Computed values

β-Ga2O3 [C2/m], Ti on Ga's site next to a vacancy of Ga, charge 0, spin 1, on the Ga site with 4 O at a mean 1.84 Å and the Ga site with 4 O at a mean 1.84 Å, about C2h symmetry, nucleus: O with 2 Ga at 1.98 Å, with the most spin, mean of 2 alike | DD-PBE0 on HSE06 geometries | isotropic ¹⁷O hyperfine coupling a: -23.8 MHz | axial ¹⁷O hyperfine coupling b (A∥ = a + 2b): -68.1 MHz | quadrupole coupling eQVzz/h of ¹⁷O: -14.9 MHz | net spin on the atom (in its Voronoi cell): 0.941 electrons
α-quartz SiO$_2$, (Hf$_{\mathrm{Si}}$ + H$_{\mathrm{i}}$) complex, charge 0, spin 1/2, about C1 symmetry, nucleus: O with 1 Si at 1.60 Å and 1 Hf at 1.92 Å, 2.3 Å from the atom with the most spin | r2SCAN on HSE06 geometries (remark: this charge is never the stable one; in a test radical the isotropic part was over 25% off the all-electron value) | isotropic ¹⁷O hyperfine coupling a: -45.8 MHz | axial ¹⁷O hyperfine coupling b (A∥ = a + 2b): -7.19 MHz
monoclinic HfO2 [P21/c], F on O's site next to interstitial F, charge +1, spin 1/2, on the O site with 3 Hf at a mean 2.08 Å, about C1 symmetry, nucleus: O with 3 Hf at 2.07 to 2.16 Å and 1 O at 2.22 Å, 2.22 Å from the atom with the most spin | HSE06 (remark: a lower, rearranged state exists) | isotropic ¹⁷O hyperfine coupling a: -56.4 MHz | axial ¹⁷O hyperfine coupling b (A∥ = a + 2b): -36.0 MHz | quadrupole coupling eQVzz/h of ¹⁷O: -3.15 MHz | field-gradient asymmetry η: 0.63 | net spin on the atom (in its Voronoi cell): 0.213 electrons | net s spin on the atom (in its PAW sphere): 0.008 electrons
wurtzite ZnO, As$_{\mathrm{O}}$, charge 0, spin 1/2, about Cs symmetry, nucleus: O with 4 Zn at 1.97 to 1.98 Å, 3.21 Å from the atom with the most spin | r2SCAN on HSE06 geometries (remark: in a test radical the isotropic part was over 25% off the all-electron value) | isotropic ¹⁷O hyperfine coupling a: -29.4 MHz | axial ¹⁷O hyperfine coupling b (A∥ = a + 2b): -10.4 MHz
baddeleyite (ZrO$_2$), Cu$_{\mathrm{Zr}}$, charge +2, spin 3/2, about C1 symmetry, nucleus: O with 2 Zr at 2.08 to 2.11 Å and 1 O at 2.28 Å, 2.73 Å from the atom with the most spin | DD-PBE0 on HSE06 geometries (remark: a lower, rearranged state exists; the ground state is unsure) | isotropic ¹⁷O hyperfine coupling a: -14.3 MHz | axial ¹⁷O hyperfine coupling b (A∥ = a + 2b): -36.7 MHz | quadrupole coupling eQVzz/h of ¹⁷O: -11.6 MHz | net spin on the atom (in its Voronoi cell): 0.715 electrons
HfZrO4 [Pc], Ti on Hf's site, polar orthorhombic phase, Hf and Zr in alternate (001) planes, charge +1, spin 1/2, about C1 symmetry, nucleus: O with 2 Hf at 2.06 to 2.12 Å and 1 Zr at 2.18 Å, 2.72 Å from the atom with the most spin | DD-PBE0 on HSE06 geometries (remark: a lower, rearranged state exists) | isotropic ¹⁷O hyperfine coupling a: -5.84 MHz | axial ¹⁷O hyperfine coupling b (A∥ = a + 2b): -6.80 MHz | quadrupole coupling eQVzz/h of ¹⁷O: 0.93 MHz | net spin on the atom (in its Voronoi cell): 0.038 electrons
rutile GeO$_2$, (V$_{\mathrm{Ge}}$ + V$_{\mathrm{O}}$) complex, charge -1, spin 1/2, about Cs symmetry, nucleus: O with 2 Ge at 1.90 to 1.91 Å, with the most spin | HSE06 | isotropic ¹⁷O hyperfine coupling a: -50.7 MHz | axial ¹⁷O hyperfine coupling b (A∥ = a + 2b): -133 MHz | quadrupole coupling eQVzz/h of ¹⁷O: -13.4 MHz | field-gradient asymmetry η: 0.84 | net spin on the atom (in its Voronoi cell): 0.890 electrons | net s spin on the atom (in its PAW sphere): 0.013 electrons
alpha-Al2O3 [R-3c], Ge on Al's site, charge 0, spin 1/2, about C3 symmetry, nucleus: O with 4 Al at 1.84 to 1.99 Å, 4.18 Å from the atom with the most spin, mean of 3 alike | DD-PBE0 on HSE06 geometries (remark: this charge is never the stable one) | isotropic ¹⁷O hyperfine coupling a: -5.58 MHz | axial ¹⁷O hyperfine coupling b (A∥ = a + 2b): -0.81 MHz | quadrupole coupling eQVzz/h of ¹⁷O: 2.21 MHz | net spin on the atom (in its Voronoi cell): 0.005 electrons
anatase TiO$_2$ [I4$_1$/amd, No. 141], Al$_{\mathrm{Ti}}$, charge 0, spin 1/2, about Cs symmetry, nucleus: O with 2 Ti at 1.88 to 2.00 Å and 1 Al at 1.89 Å, 2.65 Å from the atom with the most spin, mean of 2 alike | HSE06 (remark: a lower, rearranged state exists) | isotropic ¹⁷O hyperfine coupling a: -8.72 MHz | axial ¹⁷O hyperfine coupling b (A∥ = a + 2b): -6.03 MHz | quadrupole coupling eQVzz/h of ¹⁷O: -1.23 MHz | field-gradient asymmetry η: 0.31 | net spin on the atom (in its Voronoi cell): 0.034 electrons | net s spin on the atom (in its PAW sphere): 0.001 electrons
InGaZnO$_4$ [P2/m, No. 10], (V$_{\mathrm{In}}$ + H$_{\mathrm{i}}$) complex, Ga and Zn ordered in rows, charge -1, spin 1/2, on the In site with 6 O at a mean 2.19 Å, about Cs symmetry, nucleus: O with 1 Zn at 2.02 Å and 2 In at 2.22 to 2.23 Å, with the most spin | HSE06 | isotropic ¹⁷O hyperfine coupling a: -50.1 MHz | axial ¹⁷O hyperfine coupling b (A∥ = a + 2b): -132 MHz | quadrupole coupling eQVzz/h of ¹⁷O: -14.6 MHz | field-gradient asymmetry η: 0.02 | net spin on the atom (in its Voronoi cell): 0.922 electrons | net s spin on the atom (in its PAW sphere): 0.013 electrons
bixbyite In2O3 [Ia-3], Ti on In's site next to a vacancy of In, charge -1, spin 1/2, on the In site with 6 O at a mean 2.18 Å and the In site with 6 O at a mean 2.19 Å, about C1 symmetry, nucleus: O with 3 In at 2.20 to 2.27 Å, with the most spin | r2SCAN on HSE06 geometries (remark: this charge is never the stable one; in a test radical the isotropic part was over 25% off the all-electron value) | isotropic ¹⁷O hyperfine coupling a: -91.3 MHz | axial ¹⁷O hyperfine coupling b (A∥ = a + 2b): -112 MHz
rutile SnO$_2$ [P4$_2$/mnm, No. 136], O$_{\mathrm{i}}$, charge +1, spin 1/2, about C1 symmetry, nucleus: O with 3 Sn at 2.05 to 2.11 Å, 2.63 Å from the atom with the most spin | PBEsol on HSE06 geometries | isotropic ¹⁷O hyperfine coupling a: -5.13 MHz | axial ¹⁷O hyperfine coupling b (A∥ = a + 2b): -3.65 MHz | quadrupole coupling eQVzz/h of ¹⁷O: 6.66 MHz | net spin on the atom (in its Voronoi cell): 0.022 electrons